With r²SCAN with HSE06 band edges, we obtain for Nb incorporated on the Hf sublattice in triclinic ordered Hf0.25Zr0.75O2 (P1, No. 1) a classical activation energy for non-radiative capture of a hole by the defect with charge 0 of 2.84 eV.
Calculations on monoclinic Cr2 Na3 Te6 Ti1 (C2/m, No. 12) with r²SCAN with spin–orbit coupling yield an orbital moment per Cr atom for M ∥ [0.35 0 1] of 0.033 μ_B, an orbital moment per Ti atom for M ∥ [0.35 0 1] of -0.040 μ_B, an orbital moment per Cr atom for M ∥ [1 0 −0.03] of 0.024 μ_B and an orbital moment per Ti atom for M ∥ [1 0 −0.03] of -0.026 μ_B.